Simulation summary

Ag1 Bi1 Sr2 [P4/mmm], initially P4/mmm, polymorph 2
functional: PET-OMAD-S (machine-learned potential)
relative energy E_rel vs. the P4/mmm (form 1) polymorph: -51.74 meV/atom

Heusler Co2MnGa
functional: SCAN
remark: doubtful: it includes the strain energy of another functional's geometry
relative energy E_rel vs. the P4/mmm (form 1) polymorph: -63.49 meV/atom

Sr2AlTaO6 [P4/mmm], started as P4/mmm (form 2)
functional: LDA
remark: doubtful: it includes the strain energy of another functional's geometry
relative energy E_rel vs. the P4/mmm (form 1) polymorph: 9.91 meV/atom